amorphous SiO2 with 4.1 OH per nm², reaction C3H9OSi* + H* → C3H10OSi at a full inhibitor layer of hexamethyldisilazane (bound by SiMe3(NHSiMe3) + H* → SiC3H9* + SiC3H11N; 2.8 per nm²), 1.45 nm² cell
functional: transition-state theory on rev-vdW-DF2//r²SCAN+rVV10
remark: r2SCAN+rVV10 missed its lab check on layers' densities and losses; a lower path may exist; an unconfirmed saddle; one patch of a glass that a learned potential made; the loss may only thin the layer; the slab has a lower form; with estimated vibrations
log10 of the net rate per site in s⁻¹, ignoring competing reactions (150 °C): -3.7
log10 of the net rate per site in s⁻¹, ignoring competing reactions (250 °C): -0.4
log10 of the net rate per site in s⁻¹, ignoring competing reactions (350 °C): 1.8
log10 of the net rate per site in s⁻¹, ignoring competing reactions (450 °C): 3.4

amorphous Si3N4 with 4.3 NH2 and 4.3 NH per nm², reaction [C2H3O2]* + MoOF4 → F* + [C2H3O2]MoOF3 at a full inhibitor layer of acetic acid (bound by AcOH + NH2* → C2H3O2* + NH3; 4.3 per nm²), less one molecule per cell,, 1.16 nm² cell, gas at 10 Pa
functional: transition-state theory on r²SCAN+rVV10
remark: not checked against measurements; from a constrained structure, not a true saddle; its edge-sharing tetrahedra may be unusually reactive; one patch of a glass that a learned potential made; the slab has a lower form; with estimated vibrations
log10 of the net rate per site in s⁻¹, ignoring competing reactions (250 °C): -5.3
log10 of the net rate per site in s⁻¹, ignoring competing reactions (400 °C): -4.0
log10 of the net rate per site in s⁻¹, ignoring competing reactions (550 °C): -3.2

bare W(110), reaction SiH3(NiPr2) → SiH2(NiPr2)* + H* (SiH3(NiPr2) = (diisopropylamino)silane) at a full inhibitor layer of aniline (bound by aniline → C6H6N* + ½ H2; 2.0 per nm²), 1.48 nm² cell, gas at 10 Pa
functional: transition-state theory on r²SCAN+rVV10
remark: not checked against measurements; assumes that the H is carried off; with estimated vibrations
log10 of the net rate per site in s⁻¹, ignoring competing reactions (150 °C): 4.3
log10 of the net rate per site in s⁻¹, ignoring competing reactions (250 °C): 4.3
log10 of the net rate per site in s⁻¹, ignoring competing reactions (350 °C): 4.3

H-covered Ru(0001) (1 ML, fcc sites), reaction HfCp(NMe2)3 → Hf(NMe2)3* + C5H5* (HfCp(NMe2)3 = (cyclopentadienyl)tris(dimethylamido)hafnium), 1.01 nm² cell, gas at 10 Pa
functional: transition-state theory on rev-vdW-DF2//r²SCAN+rVV10
remark: this method missed its lab check on sticking probabilities; a lower, reacted state exists; another reaction may be faster; crowded by its periodic images; the product can fall back, so it assumes a further step that takes 1 s; with estimated vibrations
log10 of the net rate per site in s⁻¹, ignoring competing reactions (150 °C): -17.0
log10 of the net rate per site in s⁻¹, ignoring competing reactions (250 °C): -16.8
log10 of the net rate per site in s⁻¹, ignoring competing reactions (350 °C): -16.6
log10 of the net rate per site in s⁻¹, ignoring competing reactions (450 °C): -16.4

amorphous Al2O3 with 7.2 OH per nm², reaction GaCl3 → GaCl2* + Cl*, 1.11 nm² cell, gas at 10 Pa
functional: transition-state theory on rev-vdW-DF2//r²SCAN+rVV10
remark: this method missed its lab check on sticking probabilities; a higher saddle may lie on the way; includes a surface proton's move; one patch of a glass that a learned potential made; other bonds change too; the product can fall back, so it assumes a further step that takes 1 s; the slab has a lower form
log10 of the net rate per site in s⁻¹, ignoring competing reactions (150 °C): -4.4
log10 of the net rate per site in s⁻¹, ignoring competing reactions (250 °C): -3.6
log10 of the net rate per site in s⁻¹, ignoring competing reactions (350 °C): -3.2
log10 of the net rate per site in s⁻¹, ignoring competing reactions (450 °C): -3.8

amorphous HfO2 with 6.7 OH per nm², reaction PCl3 → PCl2* + Cl*, 1.19 nm² cell, gas at 10 Pa
functional: transition-state theory on HSE06-D3(BJ)//r²SCAN+rVV10
remark: r2SCAN+rVV10 missed its lab check on sticking probabilities; an unconfirmed saddle; one patch of a glass that a learned potential made; other bonds change too; the product can fall back, so it assumes a further step that takes 1 s; with estimated vibrations
log10 of the net rate per site in s⁻¹, ignoring competing reactions (150 °C): 4.2
log10 of the net rate per site in s⁻¹, ignoring competing reactions (250 °C): 3.4
log10 of the net rate per site in s⁻¹, ignoring competing reactions (350 °C): 2.7
log10 of the net rate per site in s⁻¹, ignoring competing reactions (450 °C): 1.9